Simulation summary

Within RPBE//r2SCAN+rVV10, the reaction OH(surface) + 1/2 Br2(g) → Br(surface) + 1/2 O2(g) + 1/2 H2(g) on partially Br-exchanged AlN(10-10) (2.2 OH per nm² replaced by Br), originally with one OH on each top Al and one H on each top N (surface unit cell of 0.93 nm²) (remark: not checked against measurements; the starting surface has a lower form) is found to have a mean reaction energy (from zero up to this coverage) of 1.87 eV. Within transition-state theory on HSE06-D3(BJ)//r2SCAN+rVV10 with a CCSD(T) cluster correction, the reaction O-SiH3* + H2Se → O-SiH2(SeH)* + H2 (co-reactant's ligand exchange; following O-H* + SiH3(NiPr2) → O-SiH3* + HNiPr2; the grafted Si is bonded to one O of the surface) on α-cristobalite SiO₂(101) with a single-silanol surface concentration of 4.9 × 10¹⁴ cm⁻² (1.63 nm² surface cell) (remark: r2SCAN+rVV10 missed its lab check on barriers) is found to have a log10 of the rate constant of crossing the barrier in s⁻¹ (from the adsorbed state, 300 °C) of -6.5 and a log10 of the rate constant of crossing the barrier in s⁻¹ (from the adsorbed state, 400 °C) of -4.0. barium and tungsten co-doped Hf₀.₅Zr₀.₅O₂, antipolar orthorhombic phase (Pbca), at 6.25% and 6.25% of cation sites, respectively (fully relaxed, single Hf₁₄Zr₁₄Ba₂W₂O₆₄ SQS) was studied in r2SCAN+rVV10, where its mean Bader charge of Ba equals 1.54 e, its mean Bader charge of Hf equals 2.72 e, its mean Bader charge of Zr equals 2.68 e, its mean Bader charge of W equals 3.13 e and its mean Bader charge of O equals -1.33 e. Within r2SCAN+rVV10//rev-vdW-DF2, the reaction Rh(MeCp)(chd)* → Rh(MeCp)* + chd* on Rh(211) precovered with 7.9 NH per nm² (1.78 nm² cell, chd: 1,3-cyclohexadiene) (remark: the same calculation in rev-vdW-DF2 missed its lab check on clean surfaces' barriers; DFT didn't follow the whole path; the slab's lower magnetic state isn't used; it binds differently on the clean surface; the clean surface's value is doubtful) is found to have an energy of the transition state less that on the clean surface, both relative to the gas of 4.00 eV. Fe diffusing interstitially in zircon-type HfSiO₄ (path: the lowest for long-range travel along one line, charge 0) was studied in DD-r2SCAN (remark: the supercell may bias an open shell's anisotropy; not checked against measurements), where its lowest principal value of the saddle's elastic dipole less the ground state's orientation average (positive if it expands the crystal) equals 1.1 eV, its middle principal value of the saddle's elastic dipole less the ground state's orientation average (positive if it expands the crystal) equals 3.3 eV and its highest principal value of the saddle's elastic dipole less the ground state's orientation average (positive if it expands the crystal) equals 4.3 eV. Within r2SCAN molecular dynamics, the recoil ejection of ZrF from the surface of monoclinic ZrO₂(-111) after fluorination to a coverage of 18.0 F/nm² (single trajectory, E_recoil = 17.5 eV, ZrF with its bridging ligands kicked collectively along the outward normal, 3 Zr–O + 3 Zr–F + 1 F–Zr bonds to the surface, Zr depth 2.30 Å below the top atom, cell area 1.33 nm², 0 K, leaving fragment = kicked atoms + ligands still attached − any lost) (remark: may be off, as the trajectory didn't conserve energy well) is found to have a kinetic energy of the departing fragment along the normal (at 365.72 fs) of 0.73 eV. Within RPBE ΔSCF on r2SCAN+rVV10 geometries, a Cl atom (in Cl3Ti; bonded to Ti; one of 3 alike) of the adsorbed product of the step TiCl4 → TiCl3* + Cl* on pristine Au(111) (surface coverage 0.86 nm⁻²) (remark: not checked against measurements; the real surface's full reconstruction is left out; the product may have lower forms) is found to have a core-level Cl 2p3/2 binding-energy shift (relative to Cl bonded to Ti in gaseous TiCl4, after adding the adsorbate-free surface's work function) of -2.70 eV. one extra Y atom in 7% F fluorosilicate glass (SiOF) (E_F halfway between the valence and conduction band edges) was studied in r2SCAN+rVV10 on r2SCAN geometries (remark: not checked against measurements; the glass is a bond-switching model), where its most stable charge state equals 1 e.